Within PBEsol+SOC, cubic La₃MgN (Pm3̄m) (on the lattice of MgY3N) is found to have a DOS within ~0.2 eV of EF of 0.756 states/eV per atom. Within PBE0, monoclinic ordered Sr₀.₅Ca₀.₅O₂ (C2) (-1.5% biaxial strain in the (001) plane) is found to have a calculated smallest direct gap of 6.327 eV. tetragonal Ag₂CoPd₃ (P4/mmm) was studied in PBEsol+SOC, where its DOS within ~0.4 eV of EF equals 0.831 states/eV per atom, its largest local magnetic moment (spin contribution) equals 2.038 Bohr magnetons and its largest absolute orbital contribution to an atom's magnetic moment equals 0.119 Bohr magnetons. Within GW (G₀W₀@r²SCAN), tetragonal ordered Cs₀.₅Li₀.₅I (P4/nmm) (+3% uniaxial strain along [001]) is found to have a calculated smallest direct gap of 5.994 eV. Within r²SCAN+D3(BJ), orthorhombic ordered BeSe₀.₅S₀.₅ (Imma) is found to have an E_form of -0.93 eV per atom. Within HSE06+D3(BJ), monoclinic LuBrI₂ (P2₁/m) (+1.5% biaxial strain in the (010) plane) is found to have a V/N of 35.1 Å³ per atom. Within r²SCAN+SOC, tetragonal In₂BaSe₄ (I422) is found to have a V/N of 31.9 Å³ per atom. rhombohedral Pb₂AgLiI₆ (R3) (at 2 GPa) was studied in LDA, where its calculated smallest direct gap equals 2.295 eV.